First-principles data

DFT (PBEsol) gives the band of the Hf-O stretch of O bonded to C and Hf (mixed with the O-C stretch of CH3 bonded to O; one mode per cell) at the reacting site after the step O-H* + O-Hf(OMe)3* → (O)2Hf(OMe)2* + MeOH (earlier: Hf(OMe)4 monomer binds at O-H and loses OMe as MeOH) on a-SiO2 (4.1 OH/nm²) (cell covering 1.5 square nanometres) (remark: such values missed their lab check in r2SCAN+rVV10; one small patch, and a learned potential made the glass; the product may have lower forms) a vibrational frequency in the harmonic approximation of 523 cm-1.
ωB97M-V/SMD//B3LYP-D4 gives neutral Ge–O bond hydrolysis in Ge(OGeH3)2(OH)–OGeH3 (GeO2 cluster model) in water (associative pathway in pure water, 3 extra explicit H2O) (remark: this method missed its lab check) a relative electronic energy of the pre-reactive complex (separated reactants set to zero) of -47.4 kJ mol⁻¹, a ΔE_elec of TS1 (Ge–O formation, 2 H transfers) vs. separated reactants of 10.8 kJ mol⁻¹, a first-intermediate (adduct) electronic energy relative to the free reactants of -26.1 kJ mol⁻¹, an Eel(INT2, adduct) − Eel(separated reactants) of -26.1 kJ mol⁻¹, an electronic energy change from the isolated reactants to transition state 2 (Ge-O bond dissociation) of -22.0 kJ mol⁻¹ and an Eel(product complex) − Eel(separated reactants) of -36.0 kJ mol⁻¹.
binary-encounter-Bethe (BEB) theory on Hartree-Fock orbitals with an ωB97M-V threshold gives gaseous SiF3(SMe) (name: trifluoro(methanethiolato)silane) (remark: this method missed its lab check) a maximum total EI cross section of 10.5 Å².
r²SCAN+rVV10 gives the etch step *Ga + *NH2 + HCl(g) → *Ga-Cl + NH3(g) (HCl turning NH2 into NH3) on GaN(10-10), with one NH2 on each top Ga and one H on each top N (0.99 nm² cell) (remark: not checked against measurements) an energy of the separated products relative to the separated reactants of -0.99 eV and a reaction energy ΔE at the most favourable site found (isolated reactants to isolated products) of -1.14 eV.
HSE06 on r²SCAN geometries gives an O atom (bonded to 3 In and 1 Ga; 2.86 Å from the defect) at an O vacancy holding one H (charge +1; as H on metal; the missing O was bonded to 4 In; nearest metals In at 2.2 Å, In at 2.4 Å, In at 2.6 Å, In at 2.7 Å and Ga at 2.9 Å) in amorphous indium gallium oxide with an atomic In:Ga ratio of 3:1 (remark: such values missed their lab check; a learned potential made the glass) a C_Q (e²qQ/h) of ¹⁷O of 3.66 MHz.
HSE06 hybrid DFT gives the V_{Ga}-F_{O} complex in beta-Ga2O3 [#12] (charge -1, spin 1/2, on the Ga site with 4 O at a mean 1.84 Å and the O site with 3 Ga at a mean 1.91 Å, about Cs symmetry, nucleus: F with 2 Ga at 1.95 to 1.96 Å, part of the defect, 7.44 Å from the atom with the most spin) a net spin within the atom's Voronoi cell of 0.000 electrons.
r2SCAN meta-GGA predicts that the substitutional-interstitial Mn-N pair (Mn on the Ru site) in Ru [#194] (cell with 96 lattice sites, defect–defect distance 1.90 Å, 2 bridging host atoms, N 5-fold coordinated to Ru) (remark: not checked against measurements; the functionals find different magnetic states) has a binding energy Eb (positive values indicate an attractive interaction) of 0.556 eV.
r²SCAN+rVV10 gives polar o-ZrO2 co-doped on the cation sublattice with Ge (6.25%) and Sn (6.25%) (fully relaxed Zr28Ge2Sn2O64 supercell, one special quasi-random structure) a volume per cation site of 33.96 Å^3 and a mean polar shift of the anions from ideal fluorite positions of 0.205 Å.